crystal  symmetry  case  functional  thermoelectric power (TEP) at 300 K with doping of 1e+18 per cubic centimetre [μV/K]  thermoelectric power (TEP) at 300 K with doping of 1e+19 per cubic centimetre [μV/K]  thermoelectric power (TEP) at 300 K with doping of 1e+20 per cubic centimetre [μV/K]  thermoelectric power (TEP) at 300 K with doping of 1e+21 per cubic centimetre [μV/K]
La2OS2  P21/c  electrons  r2SCAN+SOC  -655  -457  -265  -101